{"compound": "isolated neutral C–O atom pair", "system": "lowest state found, E_int/V_nn, with V_nn the nuclear repulsion energy", "method": "scalar-relativistic r2SCAN", "remark": "not checked against measurements", "screening function χ at an internuclear separation of 0.05 Å": 0.722, "screening function χ at an internuclear separation of 0.07 Å": 0.648, "screening function χ at an internuclear separation of 0.1 Å": 0.556, "screening function χ at an internuclear separation of 0.125 Å": 0.491, "screening function χ at an internuclear separation of 0.15 Å": 0.433, "screening function χ at an internuclear separation of 0.2 Å": 0.338}
{"compound": "isolated neutral Tc–La atom pair", "system": "lowest state found, E_int/V_nn, with V_nn the nuclear repulsion energy", "method": "scalar-relativistic r2SCAN", "remark": "not checked against measurements; r2SCAN's free Tc atom has a configuration that isn't the lowest in CCSD(T); r2SCAN's free La atom has a configuration that isn't the lowest in CCSD(T)", "screening function χ at an internuclear separation of 1.8 Å": -6.09e-05, "screening function χ at an internuclear separation of 2 Å": -0.000222}
{"compound": "an isolated pair of neutral S and Mo atoms", "system": "lowest electronic state found, the interaction energy over the bare nuclei's repulsion", "method": "scalar-relativistic r2SCAN", "remark": "not checked against measurements", "screening function χ at an internuclear separation of 0.5 Å": 0.0644, "screening function χ at an internuclear separation of 0.6 Å": 0.0444, "screening function χ at an internuclear separation of 0.7 Å": 0.0319, "screening function χ at an internuclear separation of 0.8 Å": 0.0231, "screening function χ at an internuclear separation of 0.9 Å": 0.0164, "screening function χ at an internuclear separation of 1 Å": 0.0114}
{"compound": "isolated neutral Sc–Bi atom pair", "system": "lowest state found, E_int/V_nn, with V_nn the nuclear repulsion energy", "method": "scalar-relativistic r2SCAN", "remark": "not checked against measurements; lacks spin-orbit coupling, which matters here", "screening function χ at an internuclear separation of 1.8 Å": 0.000582, "screening function χ at an internuclear separation of 2 Å": 0.000177, "screening function χ at an internuclear separation of 2.2 Å": -5.13e-05, "screening function χ at an internuclear separation of 2.4 Å": -0.000158}
{"compound": "isolated neutral Cd–Cs atom pair", "system": "lowest state found, E_int/V_nn, with V_nn the nuclear repulsion energy", "method": "scalar-relativistic r2SCAN", "remark": "not checked against measurements", "screening function χ at an internuclear separation of 1.4 Å": 0.00216, "screening function χ at an internuclear separation of 1.5 Å": 0.00161, "screening function χ at an internuclear separation of 1.6 Å": 0.00122, "screening function χ at an internuclear separation of 1.8 Å": 0.000710, "screening function χ at an internuclear separation of 2 Å": 0.000427, "screening function χ at an internuclear separation of 2.2 Å": 0.000264}
{"compound": "isolated neutral K–Lu atom pair", "system": "lowest state found, E_int/V_nn, with V_nn the nuclear repulsion energy", "method": "scalar-relativistic r2SCAN", "remark": "not checked against measurements", "screening function χ at an internuclear separation of 1.3 Å": 0.00289, "screening function χ at an internuclear separation of 1.4 Å": 0.00219, "screening function χ at an internuclear separation of 1.5 Å": 0.00166, "screening function χ at an internuclear separation of 1.6 Å": 0.00126, "screening function χ at an internuclear separation of 1.8 Å": 0.000739, "screening function χ at an internuclear separation of 2 Å": 0.000434}
{"compound": "isolated neutral Ga–I atom pair", "system": "lowest state found, E_int/V_nn, with V_nn the nuclear repulsion energy", "method": "scalar-relativistic r2SCAN", "remark": "not checked against measurements", "screening function χ at an internuclear separation of 0.7 Å": 0.0232, "screening function χ at an internuclear separation of 0.8 Å": 0.0161, "screening function χ at an internuclear separation of 0.9 Å": 0.0111, "screening function χ at an internuclear separation of 1 Å": 0.00761, "screening function χ at an internuclear separation of 1.1 Å": 0.00532, "screening function χ at an internuclear separation of 1.2 Å": 0.00377}
{"compound": "isolated neutral Mg–Mn atom pair", "system": "lowest state found, E_int/V_nn, with V_nn the nuclear repulsion energy", "method": "scalar-relativistic r2SCAN", "remark": "not checked against measurements", "screening function χ at an internuclear separation of 2.8 Å": -8.49e-06, "screening function χ at an internuclear separation of 3 Å": -9.14e-05}
{"compound": "isolated neutral Li–Cl atom pair", "system": "lowest state found, E_int/V_nn, with V_nn the nuclear repulsion energy", "method": "scalar-relativistic r2SCAN", "remark": "not checked against measurements", "screening function χ at an internuclear separation of 1.2 Å": 0.0106, "screening function χ at an internuclear separation of 1.3 Å": 0.00440, "screening function χ at an internuclear separation of 1.4 Å": -0.000515, "screening function χ at an internuclear separation of 1.5 Å": -0.00433}
{"compound": "an isolated pair of neutral Ga and Cs atoms", "system": "lowest electronic state found, the interaction energy over the bare nuclei's repulsion", "method": "scalar-relativistic r2SCAN", "remark": "not checked against measurements", "screening function χ at an internuclear separation of 0.3 Å": 0.123, "screening function χ at an internuclear separation of 0.35 Å": 0.0970, "screening function χ at an internuclear separation of 0.4 Å": 0.0777, "screening function χ at an internuclear separation of 0.45 Å": 0.0614, "screening function χ at an internuclear separation of 0.5 Å": 0.0492, "screening function χ at an internuclear separation of 0.6 Å": 0.0331}
{"compound": "isolated neutral Xe–Os atom pair", "system": "lowest state found, E_int/V_nn, with V_nn the nuclear repulsion energy", "method": "scalar-relativistic r2SCAN", "remark": "not checked against measurements; lacks spin-orbit coupling, which matters here", "screening function χ at an internuclear separation of 2 Å": 0.000163, "screening function χ at an internuclear separation of 2.2 Å": 8.04e-05, "screening function χ at an internuclear separation of 2.4 Å": 3.81e-05, "screening function χ at an internuclear separation of 2.6 Å": 1.5e-05, "screening function χ at an internuclear separation of 2.8 Å": 4.26e-06, "screening function χ at an internuclear separation of 3 Å": -5.46e-07}
{"compound": "isolated neutral Si–Bi atom pair", "system": "lowest state found, E_int/V_nn, with V_nn the nuclear repulsion energy", "method": "scalar-relativistic r2SCAN", "remark": "not checked against measurements", "screening function χ at an internuclear separation of 0.25 Å": 0.161, "screening function χ at an internuclear separation of 0.3 Å": 0.125, "screening function χ at an internuclear separation of 0.35 Å": 0.0985, "screening function χ at an internuclear separation of 0.4 Å": 0.0788, "screening function χ at an internuclear separation of 0.45 Å": 0.0634, "screening function χ at an internuclear separation of 0.5 Å": 0.0515}